[DFT (r2SCAN)] AgB2Ba2O6 [C2/m]: principal EFG component V_zz at the B site = 2.65 ×10²¹ V/m², quadrupole asymmetry parameter for boron = 0.28, absolute value of eQV_zz/h at the boron nucleus = 2.60 MHz, position of the highest-frequency peak in the boron NQR spectrum = 1.32 MHz
[DFT (r2SCAN)] LaFeZn11 [C2/m]: closest Fe–Zn contact distance = 2.52 angstrom, Zn–Zn nearest-neighbor distance = 2.52 angstrom, closest La–Zn contact distance = 3.19 angstrom
[DFT (r2SCAN)] KEuP4O12 [P21]: calculated direct band gap = 0.68 eV
[r2SCAN+rVV10] C22H28Cd2Cl2N4O6 [P-1]: CBM effective mass = 2.10 m0
[r2SCAN+rVV10 shifted to the HSE06 gap] CuGaLa2Se5 [Cmc2_1]: calculated absorption onset relative to the band gap = 0.30 eV, direct optical absorption onset E_onset at 10 μm⁻¹ = 2.59 eV, direct contribution to the absorption coefficient at 589 nm = 4.1 per μm, ideal solar cell efficiency for a 0.5 μm thick absorber with direct absorption only = 26.4 %
[DFT (r2SCAN)] BInIrNi2 [P4/mmm]: ħω_p = 4.06 eV, v_F,rms = 4.35 ×10⁵ m/s, ρλ = 14.1 ×10⁻¹⁶ Ω m², lowest Drude plasma frequency = 3.86 eV, max. plasma freq. = 4.16 eV, resistivity scaling figure of merit ρλ for the best axis = 13.3 ×10⁻¹⁶ Ω m²
[DFT (r2SCAN)] K6O4Zn [P6_3mc]: heat of formation = -1.3 eV/atom
[hybrid DFT (HSE06)] Ba3CaO9U2 [P-3m1]: calculated band gap = 3.8 eV
[DFT (r2SCAN)] La2PdGa [Amm2]: 11 component of the elastic stiffness tensor in Voigt notation = 70.2 GPa, 12 component of the elastic stiffness tensor in Voigt notation = 50.0 GPa, 13 component of the elastic stiffness tensor in Voigt notation = 40.7 GPa, 22 component of the elastic stiffness tensor in Voigt notation = 66.0 GPa, 23 component of the elastic stiffness tensor in Voigt notation = 60.6 GPa, 33 component of the elastic stiffness tensor in Voigt notation = 61.7 GPa
[DFT (r2SCAN)] CuAl [C2/m]: 11 component of the elastic stiffness tensor in Voigt notation = 188 GPa, 12 component of the elastic stiffness tensor in Voigt notation = 118 GPa, 13 component of the elastic stiffness tensor in Voigt notation = 80.1 GPa, 22 component of the elastic stiffness tensor in Voigt notation = 202 GPa, 23 component of the elastic stiffness tensor in Voigt notation = 75.2 GPa, 33 component of the elastic stiffness tensor in Voigt notation = 244 GPa
[DFT (r2SCAN)] NbO6Ra2Yb [Fm-3m]: effective density of states at the valence band edge at room temperature = 1.3e+20 cm^-3, VB1–VB2 splitting in the spin channel of the VBM = 0.00 eV, depth of the opposite-spin valence-band top below the VBM = 0.33 eV
[r2SCAN+U] Rb2KPuCl6 [P21/c]: absolute value of eQV_zz/h at the potassium nucleus = 0.638 MHz, position of the highest-frequency peak in the potassium NQR spectrum = 0.348 MHz